Simulation summary

compound & space group & system & method & remark & result \\
\hline
α-cristobalite SiO$_2$ (101) slab, OCH$_3$ coverage 4.9 nm⁻² & - & etch step (*O)3Si(OCH3) + HF(g) + NH3(g) → (*O)3SiF + CH3OH(g) + NH3(g) (HF replacing OCH3, with NH3 as the proton's relay), lateral cell size: 1.63 nm² & r2SCAN+rVV10 & - & change in zero-point energy on co-adsorption of the two molecules before they react 0.17 eV; zero-point energy correction to the reaction energy from separated reactants to separated products 0.05 eV \\
cubic Zn$_4$SeS$_3$ & P$\bar{4}$3m & Hf$_\text{Zn}$, atomically ordered alloy & HSE06 & - & nearest-neighbour distance d$_{NN}$ of Hf (neighbour: S), charge +2 2.40 Å; Hf displacement from the ideal lattice site, charge state +2 0.03 Å; nearest-neighbour distance d$_{NN}$ of Hf (neighbour: S), charge +1 2.46 Å; Hf displacement from the ideal lattice site, charge state +1 0.07 Å; nearest-neighbour distance d$_{NN}$ of Hf (neighbour: S), charge 0 2.42 Å; Hf displacement from the ideal lattice site, charge state 0 0.41 Å \\
gaseous GeH(OH)2 & - & name: hydridodihydroxogermanium & G0W0@ωB97X-D3(BJ)//ωB97X-D3(BJ) & not checked against measurements & IE of occupied level 1, numbered from the top with degenerate levels merged 8.8 eV; IE of occupied level 2, numbered from the top with degenerate levels merged 11.7 eV; IE of occupied level 3, numbered from the top with degenerate levels merged 12.1 eV; IE of occupied level 4, numbered from the top with degenerate levels merged 12.1 eV; IE of occupied level 5, numbered from the top with degenerate levels merged 12.5 eV; IE of occupied level 6, numbered from the top with degenerate levels merged 13.1 eV \\
dissociation of Ta(CH$_3$)$_3$(NH$_3$)Cl$_2$* into Ta(CH$_3$)$_3$(NH$_2$)Cl$_2$* and H* on N-terminated ε-TaN(10$\bar{1}$1) & - & - & r2SCAN+rVV10//rev-vdW-DF2 & this method puts whole depositions too far uphill; a bond is so stretched that an adsorbate may be little more than its pieces; a pose with a barely broken bond is lower & reaction energy at infinite separation of the adsorbed species -0.57 eV \\
polar orthorhombic hafnium(IV) oxide & Pca2$_1$ & nearest-neighbor H$_\text{i}$–Mg$_\text{Hf}$ pair, defect charge 0, electron spin 1/2, point symmetry ~C1 & HSE06 & this charge is never the stable one; the electron may be partly the host's own & total net spin on hydrogen atoms 0.00 electrons; total net spin on hafnium atoms -0.02 electrons; total net spin on magnesium atoms -0.01 electrons; total net spin on oxygen atoms 1.03 electrons \\
IrF$_4$/Ir(100) & - & - & rev-vdW-DF2 & - & shortest Ir-Ir bond length at the adsorbate/surface interface 2.36 Å; d(F_ads–Ir_surf), shortest 2.28 Å; r(Ir–F) within the adsorbate 2.01 Å \\
an extra N atom in amorphous Ti37Al27C36 & - & in one cell, at the highest saddle of the easiest endless path, with nearby atoms Al 1.81, Al 1.85, Al 1.93, Ti 2.41 Å away, without zero-point energy & RPBE on rescaled r2SCAN geometries & not checked against measurements; a most stable site has a host atom moved to another place, and a lower one may have been missed; for H in metallic glasses such barriers are mostly above the measured ones; a learned potential made the glass & diffusivity activation energy (E$_a$) 1.47 eV \\
interstitial H in amorphous Ga-Sn oxide (Ga:Sn = 1:1) & - & charge -1, with H bonded to Ga at 1.54 Å, and 2.35 Å from the nearest O & r²SCAN & a learned potential made the glass; this method's wavenumbers just missed their lab check & highest harmonic wavenumber of H 1986 cm⁻¹; q$_{Bader}$(H) -0.39 e \\
Si–N bond cleavage by aqueous OH⁻ in the silicon nitride cluster model Si(NH$_2$)$_3$-NH$_2$ & - & +1 explicit H2O, [etchant] = 1 M, associative route & ωB97M-V/SMD//B3LYP-D4 & this method missed its lab check; in ωB97M-V/SMD it lies below a neighboring minimum, so is no barrier from that side; with so few waters the separated reactants lie too high, so the etchant seems too reactive & G$_{rel}$ of the 2nd TS (H transfer, 25 °C, reference: reactants at infinite separation) 33.4 kJ mol⁻¹ \\
cubic zinc telluride & F$\bar{4}$3m & Na substituting for Zn at an undissociated screw dislocation, 1/2⟨110⟩ Burgers vector, ⟨110⟩ line direction, most stable core configuration found, defect spacing 17.3 Å along the line & dielectric-dependent r2SCAN hybrid on r2SCAN geometries & the same calculation in r2SCAN missed its lab check in Si & binding energy to the dislocation in charge state -1 (positive = attractive) 0.83 eV \\
gaseous MoF3 & - & name: molybdenum trifluoride & G0W0@ωB97X-D3(BJ)//ωB97X-D3(BJ) & not checked against measurements & IE of occupied level 1, numbered from the top with degenerate levels merged 9.9 eV; IE of occupied level 2, numbered from the top with degenerate levels merged 10.1 eV; IE of occupied level 3, numbered from the top with degenerate levels merged 15.1 eV; IE of occupied level 4, numbered from the top with degenerate levels merged 15.4 eV; IE of occupied level 5, numbered from the top with degenerate levels merged 16.2 eV; IE of occupied level 6, numbered from the top with degenerate levels merged 16.5 eV \\
gaseous InFCl2 & - & name: dichlorofluoroindium & G0W0@ωB97X-D3(BJ)//ωB97X-D3(BJ) & - & IE of occupied level 1, numbered from the top with degenerate levels merged 12.3 eV \\
the gas-phase silylation IrCl3 + SiHCl3 → Ir(SiCl3)Cl2 + HCl & - & - & PW6B95-D3(BJ)//ωB97X-D3(BJ) & not checked against measurements; strong spin-orbit coupling is left out & 298 K reaction enthalpy -84.4 kJ mol⁻¹ \\
silicon (100) (clean p(2×2) buckled-dimer starting surface, added chlorine coverage 10.2 nm⁻²) & - & one impact of a neutral 50 eV Ar atom, polar angle 0°, aim offset 0.1 Å from the middle of the largest open gap between the top atoms, incoming line 0.29 Å from Cl (1.1 Å below top) and 0.60 Å from Si (3.0 Å below top), 0 K substrate, at the moment the projectile feels the largest force & PBEsol on r2SCAN geometries & not checked against measurements; one trajectory, not a mean & potential energy relative to the slab at rest and the projectile at infinity 24.32 eV \\
monoclinic InAl$_7$N$_8$ & Cm & Pt$_\text{i}$, atomically ordered alloy & G0W0 from r2SCAN + r2SCAN relaxation energies & a lower state may be missing; spin-orbit coupling matters here, and is left out; less sure for a partly filled d or f shell; an unsure finite-size correction; the host's gap may be too narrow; not converged with the cell's size; not checked against measurements & ε(+4/+2) − E$_v$ 0.50 eV; ε(+2/+1) − E$_v$ 1.08 eV \\
amorphous InGaZnO_x (In/Ga/Zn molar ratio 2/1/2) & - & O atom (bonded to 2 In and 1 Ga; 3.66 Å from the defect) at an O vacancy holding one H (charge -1; as H on metal; the missing O was bonded to 2 In and 1 Ga; nearest metals Ga at 1.6 Å, In at 1.6 Å, In at 2.8 Å, Ga at 3.2 Å and Zn at 3.5 Å) & r²SCAN & such values missed their lab check; a learned potential made the glass; it may ionize in a larger cell; metals trap two of the electrons, and in HSE06 such forms are almost never as stable as charge +1 & nuclear quadrupole coupling constant C_Q of ¹⁷O 5.36 MHz; EFG asymmetry parameter η 0.39 \\
sublimation 1/2 Ti2(thd)2(OiPr)6(s) → TiC20H40O5(g) & - & P$\bar{1}$ molecular solid, Z(prim) = 1, packing assumed isostructural with the Hf analogue (hypothetical), ordered approximant of a disordered structure & rev-vdW-DF2 & this method missed its lab check on differences between like compounds & change in zero-point vibrational energy (ZPVE) upon sublimation -5.6 kJ mol⁻¹ \\
amorphous InGaO_x (In/Ga = 1/5) & - & Ga atom (bonded to 4 O; 3.48 Å from the defect) at an O vacancy holding one H (charge -1; as H on metal; the missing O was bonded to 1 In and 2 Ga; nearest metals In at 1.9 Å, Ga at 2.0 Å, Ga at 2.8 Å, Ga at 3.5 Å and Ga at 3.6 Å) & r²SCAN & not checked against measurements; a learned potential made the glass; it may ionize in a larger cell; metals trap two of the electrons, and in HSE06 such forms are almost never as stable as charge +1; without the cell's charged background, about 0.2 eV higher per unit of positive charge; with the core hole its sign may differ & initial-state Ga 1s core-level binding energy shift relative to the Ga average in the defect-free film -0.24 eV; Ga 1s binding energy shift without final-state effects, relative to the same atom in the absence of the defect -0.38 eV \\
clean anatase TiO$_2$(001) & - & etch step Cl2(g) → Cl (on 1 O and 1 Ti) + Cl (on 1 Ti), with the surface's Ti-O parted (Cl2 breaking its Cl-Cl bond), in-plane supercell area: 1.28 nm2 & r2SCAN+rVV10 & not checked against measurements; a higher saddle may lie on the way; a lower path may exist; the saddle covers only a later part of the step; the surface is metastable, as it has a lower form & activation energy from the initial state 0.06 eV; transition-state energy relative to the separated reactants -0.95 eV \\
amorphous InGaZnO_x (In/Ga/Zn molar ratio 2/1/1) & - & O atom (bonded to 1 In and 3 Zn; 2.85 Å from the defect) at an O vacancy with one H 2.1 Å away (charge -1; as H on metal; the missing O was bonded to 2 In and 1 Ga; the metals nearest to the vacant site are Ga at 1.5 Å, In at 1.7 Å, In at 2.3 Å, Ga at 3.8 Å and In at 3.9 Å) & LAK on r2SCAN geometries & such values missed their lab check; a learned potential made the glass; metals trap two of the electrons, and in HSE06 such forms are almost never as stable as charge +1 & nuclear quadrupole coupling constant C_Q of ¹⁷O 3.51 MHz \\
cubic aluminium antimonide & F$\bar{4}$3m & Zn_Al at the Sb core of the 30° Shockley partial dislocation, Burgers vector 1/6⟨112⟩, line along ⟨110⟩, glide plane (111), core structure: glide set, with its core atoms paired along the line, one defect per 17.5 Å of line & HSE06 on r2SCAN geometries & the same calculation in r2SCAN missed its lab check in Si; includes the potential of a charged line, which depends on the cell & binding energy to the dislocation in charge state -1 (positive = attractive) 0.33 eV \\
regular C-C bond with added H and OH near the interface of SiO2 on the polar faces of 4H-SiC (model 4) & - & in the 4H-SiC, 1.1 Å away from interface 1 with SiO$_2$, Si face (0001) & HSE06 & one site in one model; a lower structure may be missing; the passivant doesn't stay bonded at the defect; the defect moves or rebonds away from this site; its depth differs with its charge; this method missed its lab check & thermodynamic transition level ε(0/-1) relative to the 4H-SiC valence band maximum 2.26 eV; thermodynamic transition level ε(-1/-2) relative to the 4H-SiC valence band maximum 2.69 eV \\
interstitial C near the interface of HfO2/SiO2 on Si(001) (model 2) & - & 0.1 Å into the amorphous SiO2 from interface 3, the second interface of SiO2 with HfO2, bonded to 2 O + 1 Si at charge +2, bonded to 1 Hf + 1 O + 1 Si at charge -1 & HISS & one site in one model; includes a wider rearrangement of the stack; the same calculation in HSE06 missed its lab check & thermodynamic charge-state transition energy (0/-1) from the top of the silicon valence band 1.32 eV \\
O-vacancy defect near the interface of an amorphous HfO$_2$ film on amorphous SiO$_2$ & - & a-SiO$_2$ side of interface 1, d = 0.8 Å & r²SCAN & one site in one model; one charge is only metastable; a lower state of another sort isn't counted; the same calculation in HSE06 missed its lab check & E(0/-2) − E$_V$, with E$_V$ of amorphous HfO$_2$ 4.87 eV \\
glassy GeSe & - & reaction Ge-Ge + HF → Ge-F + H-Ge of one molecule with one Ge-Ge bond, at the TS, representative 2.5 Å Ge–Ge bond, attacked Ge with 2 Se + 2 Ge neighbours, leaving Ge with 2 Se + 2 Ge neighbours at 92°, 99°, 144° to the bond & r2SCAN+rVV10 & a learned potential made the glass & imaginary frequency (rest of the glass fixed) 205 cm⁻¹; d(Ge_attacked–Ge_leaving) 3.52 Å; distance between the attacked Ge and the F of the molecule 2.16 Å; internuclear distance r from the transferred H to the F of the attacking molecule 1.12 Å; d(Ge_leaving–H_transferred) 1.77 Å \\
tetragonal copper dialuminide & I4/mcm & S at a vacancy of Al near Al on Cu's site & LAK + defect scattering theory & not checked against measurements & direction-averaged residual resistivity per atomic percent in the dilute limit 13.9 μΩ cm per at.% \\
an extra N atom in amorphous Ta50C25N25 & - & in one cell, at the highest saddle of the easiest endless path, with nearby atoms Ta 2.01, C 2.06, Ta 2.09, Ta 2.13 Å away, without zero-point energy & RPBE on rescaled r2SCAN geometries & not checked against measurements; a most stable site has a host atom moved to another place, and a lower one may have been missed; exchange with the host's own atoms wasn't searched, and may be easier; for H in metallic glasses such barriers are mostly above the measured ones; a learned potential made the glass & diffusivity activation energy (E$_a$) 2.86 eV \\
gallium monoarsenide & - & nearest-neighbor H$_\text{i}$–N$_\text{As}$ pair, total magnetic moment 0 μB for q = +1 and 1 μB for q = 0 & r²SCAN & such energies were too low in their lab check & Franck-Condon photoionization energy for electron release from charge 0 0.64 eV; E$_{em}$ for hole capture at q = 0 (vertical, if radiative) 0.32 eV \\
bare hexagonal La$_2$O$_3$(0001) surface & - & C atom (bonded to 2 O and C, and to O and La of the surface) of intact adsorbed acetic acid, surface coverage 0.83 nm⁻² & r2SCAN+rVV10 & at best metastable, as a reacted form is lower & d$_{min}$(C–O) 1.35 Å; d$_{max}$(C–O) 1.48 Å; bond length d(C-C) 1.52 Å; C(adsorbate)-O(surface) bond distance 1.42 Å; C(adsorbate)-La(surface) bond distance 3.01 Å; height h above the top non-H atom of the adsorbate-free slab 1.5 Å \\
bare Rh(111) & - & ordered monolayer of the alcohol C4H10O (R-OH → RO* + ½ H2, R = butyl), 5.36 molecules per nm², 1 per cell & BEEF-vdW on rev-vdW-DF2 geometries & this kind of calculation missed its lab check; such changes were mostly too negative & change in work function after coating (Δφ) -1.44 eV \\
cubic scandium sesquioxide & - & Ru$_\text{Sc}$, at the 8a Wyckoff position with 6 O nearest neighbours, average distance 2.12 Å & r2SCAN with HSE06 band edges & not converged with the cell's size; less sure for a partly filled d or f shell; a charge may not be stable; the carriers may be the host's own; the host's gap may be too narrow & ε(+3/+2) − E$_v$ 0.17 eV; E$_c$ − ε(+3/+2) 5.52 eV \\
monoclinic zirconium(IV) oxide & P2$_1$/c & nearest-neighbor N$_\text{O}$–Ca$_\text{Zr}$ pair, charge +2, spin 1/2, on the O site with 3 Zr at a mean 2.09 Å, about C1 symmetry, nucleus: O with 1 N at 1.37 Å and 3 Zr at 2.27 to 2.39 Å, 1.37 Å from the atom with the most spin & HSE06 & - & ¹⁷O A-tensor eigenvalue of smallest magnitude 6.70 MHz; principal component of A(¹⁷O) with the second-largest magnitude 9.14 MHz; largest-magnitude principal value of the ¹⁷O hyperfine tensor -55.8 MHz; core correction A$_{1c}$ to the ¹⁷O Fermi-contact hyperfine coupling 15.2 MHz \\